DFT results

crystal  system  functional  remark  result
cyclo[CCHCHCHCHCH] surface species on rhodium (211)  -  optB88-vdW//rev-vdW-DF2  the same calculation in rev-vdW-DF2 missed its lab check  formation energy ΔE<sub>f</sub> with respect to gaseous CH<sub>4</sub> and H<sub>2</sub> 4.77 eV
F on O's site in amorphous In-Ga-Zn oxide (In:Ga:Zn = 1:1:2)  at an O site originally bonded to Ga at 1.90 Å, Zn at 2.08 Å, In at 2.09 Å, Zn at 2.25 Å, Fermi level at the conduction band minimum, against ½F2 and ½O2  DD-PBE0  a learned potential made the glass; not checked against measurements; one site in one model; the ion has left its site, so it's more like an interstitial near a neutral vacancy; includes a lasting rearrangement of the glass  E<sub>form</sub>, charge state -1 -0.44 eV
(O<sub>2</sub>)_i in low-density a-InGaZnO<sub>4</sub> (ρ = 5.24 g cm⁻³)  cavity-adjacent position occupied in the 0 charge state by spin-triplet O<sub>2</sub>, both O atoms uncoordinated by metal, ε<sub>F</sub> at the CBM, chemical potential taken from O<sub>2</sub> gas  HISS  a learned potential made the glass; not checked against measurements, and a related check on crystals missed; without dispersion; one site in one model  E<sub>form</sub>, charge state 0 -0.03 eV
F_O defect in a-In-Zn-O (In/Zn = 2/1)  oxygen position formerly bound to zinc (1.90 Å) and indium (2.05, 2.08 Å), electron chemical potential at the CBM, atomic references ½F<sub>2</sub> and ½O<sub>2</sub>  HISS  a learned potential made the glass; not checked against measurements; one site in one model  E<sub>form</sub>, charge state +1 -1.04 eV
SiH<sub>2</sub>Cl on the Mo/Si-terminated (110) surface of tetragonal MoSi<sub>2</sub>  -  RPBE//rev-vdW-DF2  the same calculation in rev-vdW-DF2 missed its lab check  ΔE<sub>form</sub> with SiH<sub>4</sub>, HCl and H<sub>2</sub> gases as the energy reference -1.28 eV
F on O's site in amorphous In-Ga-Zn oxide (In:Ga:Zn = 3:2:1)  at an O site originally bonded to In at 2.08 Å, In at 2.13 Å, In at 2.27 Å, Fermi level at the conduction band minimum, against ½F2 and ½O2  hybrid DFT (HSE06)  a learned potential made the glass; not checked against measurements; one site in one model  E<sub>form</sub>, charge state +1 -1.31 eV; E<sub>form</sub>, charge state -1 -0.41 eV
SiH3SiHSiH3 adsorbed on Si-terminated C54-TiSi2(111) precovered with 10.3 Cl per nm²  1.36 nm² cell  rev-vdW-DF2  this method missed its lab check on clean surfaces; the surface itself rearranges; the layer rearranges into a higher form than its reference, and a lower one may exist; an adsorbed state may be short-lived; the layer has a lower arrangement that the search missed; may include a further rebuilding of the surface  formation energy ΔE<sub>f</sub> with respect to gaseous SiH<sub>4</sub> and H<sub>2</sub> 0.24 eV; change in adsorbate binding energy from the clean surface (positive = weakened, negative = strengthened) 0.98 eV
one added water molecule (whole or as two hydroxyls) in amorphous In-Ga oxide (In:Ga = 1:1)  at a site beside a void where it rests at charge 0 as two hydroxyls, with O bonded to Ga at 1.86 Å, In at 2.14 Å, and O bonded to Ga at 2.01 Å, In at 2.41 Å, In at 2.60 Å, Fermi level at the conduction band minimum, against water vapour  hybrid DFT (HSE06)  a learned potential made the glass; not checked against measurements, and a related check on crystals missed; without dispersion; one site in one model  E<sub>form</sub>, charge state 0 -0.40 eV
near-interface Si vacancy in SiO<sub>2</sub>/Si(110)  1.0 Å into the Si from interface 1, at a site bonded to 1 O + 3 Si, Fermi level at the VBM of Si, against Si  HISS  one site in one model; includes a wider rearrangement of the stack; not converged with the cell's size; not checked against measurements  E<sub>form</sub>(q = +2) 2.05 eV
BBr/W(110) adsorption system  -  rev-vdW-DF2  this method missed its lab check  ΔE<sub>form</sub> with BH<sub>3</sub>, HBr and H<sub>2</sub> gases as the energy reference -2.66 eV
Ti(CH2)(CH3)Cp2 adsorbed on N/Ti-terminated TiN(100)  -  r2SCAN+rVV10//rev-vdW-DF2  the same calculation in rev-vdW-DF2 missed its lab check  formation energy w.r.t. Ti(s) + CH<sub>4</sub>(g) + H<sub>2</sub>(g) 12.34 eV
interstitial O in amorphous In-Ga-O with an In/Ga atomic ratio of 1/2  site geometry at q = 0: peroxide, O(1)–Ga 1.90, 2.05 Å, O(2)–Ga 1.97, 2.01 Å, E<sub>F</sub> = E<sub>C</sub>, ½O<sub>2</sub> reference  DFT (r2SCAN)  a learned potential made the glass; not checked against measurements, and a related check on crystals missed; one site in one model  E<sub>form</sub>, charge state -2 -1.16 eV
Ta(HF)(NH)F<sub>2</sub>/ε-TaN(10-11) (N-terminated surface)  -  optB88-vdW//rev-vdW-DF2  the same calculation in rev-vdW-DF2 missed its lab check; some starts fell apart, so it may be short-lived  formation energy ΔE<sub>f</sub> with respect to solid tantalum and gaseous HF, NH<sub>3</sub> and H<sub>2</sub> -6.16 eV
AlHI adsorbed on Al-terminated RuAl(100)  -  RPBE//rev-vdW-DF2  the same calculation in rev-vdW-DF2 missed its lab check  formation energy with respect to solid Al and gas-phase HI -1.50 eV
CH<sub>2</sub>CC/Co(0001) adsorption system  -  r2SCAN+rVV10//rev-vdW-DF2  the same calculation in rev-vdW-DF2 missed its lab check  formation energy ΔE<sub>f</sub> with respect to gaseous CH<sub>4</sub> and H<sub>2</sub> 4.16 eV
CH<sub>3</sub>C(C)CH<sub>2</sub> adsorbed on an aluminum-terminated γ-TiAl(110) slab  -  optB88-vdW//rev-vdW-DF2  the same calculation in rev-vdW-DF2 missed its lab check  formation energy ΔE<sub>f</sub> with respect to gaseous CH<sub>4</sub> and H<sub>2</sub> 3.48 eV